First-principles data

Q: What does PW6B95-D3(BJ)//ωB97X-D3(BJ) give for the gas-phase oxidative addition of PH$_3$ to RhCl(CO)$_2$ to form RhH(PH$_2$)Cl(CO)$_2$ (remark: the same calculation in ωB97M-V missed its lab check on transition metals' reaction enthalpies; a species has a lower, rearranged form; the bond is only partly broken in the product)?
A: The 298 K reaction enthalpy is -44.2 kJ/mol.

Q: What does PW6B95-D3(BJ)//ωB97X-D3(BJ) give for the gas-phase conversion of PtF$_6$ to PtBrF$_5$ via protonolysis by HBr with release of HF (remark: the same calculation in ωB97M-V missed its lab check on transition metals' reaction enthalpies; strong spin-orbit coupling is left out)?
A: The 298 K reaction enthalpy is -129.0 kJ/mol.

Q: What does PBE0-D3(BJ)//ωB97X-D3(BJ) give for the gas-phase protolysis Ir(EtCp)(CO)2 + CH3OH → Ir(CH3O)(CO)2 + EtCpH (EtCpH: 1-ethylcyclopentadiene) (remark: the same calculation in ωB97M-V missed its lab check on transition metals' reaction enthalpies)?
A: The 298 K reaction enthalpy is 159.2 kJ/mol.

Q: What does PW6B95-D3(BJ)//ωB97X-D3(BJ) give for the exchange reaction SiHF$_3$(g) + BH$_3$(g) → SiH$_2$F$_2$(g) + BH$_2$F(g) (remark: not checked against measurements)?
A: The 298 K reaction enthalpy is 4.7 kJ/mol.

Task: estimate the r2SCAN-D4//ωB97X-D3(BJ) result for the gas-phase conversion of SiBr$_4$ to SiBr$_3$OCH$_2$CH$_3$ via protonolysis by CH$_3$CH$_2$OH with release of HBr.
Answer: 298 K reaction enthalpy -38.3 kJ/mol

Q: What does PBE0-D3(BJ)//ωB97X-D3(BJ) give for the gas-phase ligand exchange Cu(hfac)(cod) + BH3 → CuH(cod) + BH2OC(CF3)(CHC(CF3)(O)) (cod: 1,5-cyclooctadiene, hfac: hexafluoroacetylacetonate) (remark: not checked against measurements)?
A: The 298 K reaction enthalpy is 24.9 kJ/mol.

Task: estimate the r2SCAN-D4//ωB97X-D3(BJ) result for the gas-phase conversion of WF$_6$ to W(CH$_3$S)F$_5$ via protonolysis by CH$_3$SH with release of HF (remark: the same calculation in ωB97M-V missed its lab check on transition metals' reaction enthalpies).
Answer: 298 K reaction enthalpy 65.2 kJ/mol

Q: What does r2SCAN-D4//ωB97X-D3(BJ) give for the gas-phase protolysis MoO2I2 + H2O2 → MoO2(OOH)I + HI (remark: the same calculation in ωB97M-V missed its lab check on transition metals' reaction enthalpies)?
A: The 298 K reaction enthalpy is 5.5 kJ/mol.